{"compound": "ordered Cd0.5Hg0.5Se0.5Te0.5", "space_group": "P3m1", "method": "r²SCAN", "lowest optical phonon frequency at Γ (imaginary shown as negative) [cm^-1]": 21.18}
{"compound": "Na6CSe", "space_group": "P-6m2", "method": "MACE-MPA-0 (machine-learned potential)", "lowest optical phonon frequency at Γ (imaginary shown as negative) [cm^-1]": -61.04}
{"compound": "Ni3Pb2", "space_group": "R-3m", "method": "PET-OMat-S (machine-learned potential)", "lowest optical phonon frequency at Γ (imaginary shown as negative) [cm^-1]": 61.09}
{"compound": "ordered Cd0.5Hg0.5S0.5Te0.5", "space_group": "P3m1", "system": "-0.5% biaxial strain in the (0001) plane", "method": "SevenNet-l3i5 (machine-learned potential)", "lowest optical phonon frequency at Γ (imaginary shown as negative) [cm^-1]": 24.73}
{"compound": "HfSSe", "space_group": "P-3m1", "method": "PBE+D3(BJ)", "lowest optical phonon frequency at Γ (imaginary shown as negative) [cm^-1]": 24.69}
{"compound": "WSc2N2O2", "space_group": "P-6m2", "method": "MACE-MPA-0 (machine-learned potential)", "lowest optical phonon frequency at Γ (imaginary shown as negative) [cm^-1]": -269.2}
{"compound": "half-Heusler SnAuLu", "method": "PBEsol", "lowest optical phonon frequency at Γ (imaginary shown as negative) [cm^-1]": 132.3}
{"compound": "MoCrO6", "space_group": "P4mm", "method": "PBEsol", "lowest optical phonon frequency at Γ (imaginary shown as negative) [cm^-1]": -1080}